{"compound": "hexagonal Sn2GeSi", "space_group": "P6_3mc, hexagonal", "system": "neutral Ge_Si, 32-atom simulation cell, with respect to the elemental phases", "method": "LDA", "remark": "doubtful: it includes the strain energy of another functional's geometry", "defect formation energy [eV]": -0.29}
{"compound": "tetragonal SrRuIrGa2", "space_group": "I-4m2, tetragonal", "system": "(100)-oriented surface, 8.5 Å thick layer", "method": "MS1", "workfunction [eV]": 3.82}
{"compound": "monoclinic Mg2AgInS4", "space_group": "Cm, monoclinic", "method": "HSEsol", "computed minimum direct band gap [eV]": 1.646}
{"compound": "TiPd2Zn", "space_group": "I4/mmm", "system": "Cd substituting for Zn, 20% Cd", "method": "r²SCAN", "remark": "doubtful: the average over energy may be far from the value at the Fermi level itself, and can even change the other way", "DOS near EF (about ±0.4 eV) [states/eV per atom]": 0.730}
{"compound": "tetragonal Pt2NiCu3", "space_group": "I4_1/amd, tetragonal", "method": "MACE-MPA-0 (machine-learned potential)", "formation energy [eV per atom]": -0.09}
{"compound": "tetragonal NiAl4", "space_group": "I4/mmm, tetragonal", "method": "GGA-PBEsol", "remark": "doubtful", "DOS near EF (about ±0.4 eV) [states/eV per atom]": 0.389}
{"compound": "orthorhombic calcium scandate", "space_group": "Cmcm, orthorhombic", "method": "HSE", "computed largest spacing between adjacent energy levels near the Fermi level [eV]": 4.484, "computed gap between the highest occupied and lowest unoccupied levels [eV]": 4.484}
{"compound": "rhombohedral Cu17In2", "space_group": "R-3m, rhombohedral", "method": "HSE", "DOS near EF (about ±0.4 eV) [states/eV per atom]": 0.257}
{"compound": "Rh3Pt5", "space_group": "I4/mmm", "system": "neutral Pt vacancy (next to 6 Pt and 6 Rh), 32-atom cell, Rh-rich", "method": "N12", "remark": "doubtful: it includes the strain energy of another functional's geometry", "defect formation energy [eV]": 1.65}
{"compound": "orthorhombic Cd3Hg2SeTe4", "space_group": "Imm2, orthorhombic", "system": "(100)-oriented surface, 9.1 Å thick layer", "method": "HSE", "computed minimum direct band gap [eV]": 1.654}
{"compound": "trigonal CsKNaP", "space_group": "P-3m1, trigonal", "system": "neutral v_K, 32-atom simulation cell, with respect to the elemental phases", "method": "LDA", "remark": "doubtful: it includes the strain energy of another functional's geometry", "defect formation energy [eV]": 1.34}
{"compound": "trigonal InB3N4", "space_group": "P3m1, trigonal", "system": "(11-20)-oriented surface, 6.9 Å thick layer", "method": "mBEEF", "electron affinity χ [eV]": 4.63}
{"compound": "trigonal CoAl11", "space_group": "P-3m1, trigonal", "system": "Ni_Co, site fraction 1/4", "method": "GGA-PBEsol", "lattice constant a [angstrom]": 2.824, "lattice parameter c [angstrom]": 26.94, "⟨d⟩ from the doped site to its 6 NNs [angstrom]": 2.427, "lattice volume change on a per-atom basis [%]": 0.114}
{"compound": "tetragonal Ba2VO4", "space_group": "I4/mmm, tetragonal", "method": "GGA-PBEsol", "average volume per atom [Å^3/atom]": 14.5}
{"compound": "rhombohedral HfRe3S4Te4", "space_group": "R3m, rhombohedral", "system": "neutral Te_Re, supercell size: 24 atoms", "method": "r²SCAN", "DOS near EF (about ±0.4 eV) [states/eV per atom]": 0.431}
{"compound": "tetragonal TiGaAl", "space_group": "I4_1/amd, tetragonal", "system": "(001)-oriented surface, 18.0 Å thick layer", "method": "r²SCAN", "surface energy σ [J m-2]": 1.74}
{"compound": "monoclinic Pb3Zn2S5", "space_group": "Cm, monoclinic", "system": "Sb_S (site 3 of 5), site fraction 1/15", "method": "LDA", "remark": "doubtful", "total magnetization of the cell [μ_B]": 0.267, "largest on-site spin moment [μ_B]": 0.041}
{"compound": "CsLiMoO4", "space_group": "P63", "method": "MACE-MPA-0 (machine-learned potential)", "average volume per atom [Å^3/atom]": 20.4}
{"compound": "rhombohedral Ba2PrSbO6", "space_group": "R-3, rhombohedral", "method": "PBEsol+SOC", "remark": "doubtful", "largest on-site spin moment [μ_B]": 1.763, "largest single-atom μ_orb (magnitude) [μ_B]": 1.527}
{"compound": "MgCdTe2", "space_group": "Pmn21", "method": "HSE", "average volume per atom [Å^3/atom]": 34.6}
{"compound": "trigonal palladium silicide", "space_group": "P31m, trigonal", "system": "In_Si (site 2 of 2), site fraction 1/9", "method": "vdW-DF", "remark": "doubtful: it includes the strain energy of another functional's geometry", "energy of substitution [eV]": 0.37}
{"compound": "tetragonal TiNb3Ni4", "space_group": "I4mm, tetragonal", "method": "r²SCAN", "DOS near EF (about ±0.4 eV) [states/eV per atom]": 0.607, "excess enthalpy over a mechanical mixture of P4/nmm TiNi and P4/nmm NbNi [meV atom⁻¹]": -32.27}
{"compound": "monoclinic MnFe2PtNi2", "space_group": "Pm, monoclinic", "method": "GGA-PBEsol", "DOS near EF (about ±0.4 eV) [states/eV per atom]": 0.946, "spin polarization near the Fermi level [%]": -11.86, "Hill shear modulus [GPa]": 91.20, "polycrystalline Young's modulus (Hill) [GPa]": 234.4, "largest on-site spin moment [μ_B]": 3.225, "Voigt-Reuss-Hill Poisson ratio ν_VRH": 0.285}
{"compound": "AlCu", "system": "(010) film, thickness t ≈ 8 Å (ordered-cell indices), Ti substitution at the outermost Al sites", "method": "GGA-PBEsol", "workfunction [eV]": 4.53}
{"compound": "tetragonal Rh5Al", "space_group": "P4/mmm, tetragonal", "system": "(101)-oriented surface, 10.6 Å thick layer", "method": "r2SCAN+SOC", "remark": "doubtful: it includes the strain energy of another functional's geometry", "surface energy σ [J m-2]": 2.33}
{"compound": "monoclinic HCrO2", "space_group": "Cc, monoclinic", "method": "r2SCAN+rVV10", "largest on-site spin moment [μ_B]": 2.519}
{"compound": "monoclinic MnPt2Pd6", "space_group": "C2/m, monoclinic", "method": "r²SCAN", "remark": "not the ground state", "DOS near EF (about ±0.4 eV) [states/eV per atom]": 1.066, "spin polarization near the Fermi level [%]": -3.08, "largest on-site spin moment [μ_B]": 4.221}
{"compound": "Zr6RuIn2", "space_group": "P-62m", "method": "HSE", "B0 [GPa]": 104}
{"compound": "NpI3", "space_group": "Cmcm", "method": "TM", "total magnetic moment per atom [μB/atom]": 1.00}
{"compound": "CoAl3", "space_group": "P-3m1", "system": "neutral Co vacancy, 36-atom cell, Al-rich", "method": "PET-OMat-S (machine-learned potential)", "defect formation energy [eV]": 0.47}
{"compound": "monoclinic Y5Ir2", "space_group": "C2/c, monoclinic", "system": "(001)-oriented surface, 10.6 Å thick layer", "method": "r2SCAN+SOC", "workfunction [eV]": 3.18}
{"compound": "Hf3ZrN4O2", "space_group": "Amm2", "method": "HSE", "excess enthalpy over a mechanical mixture of I4/mmm Zr2N2O and I4/mmm Hf2N2O [meV atom⁻¹]": 1.164}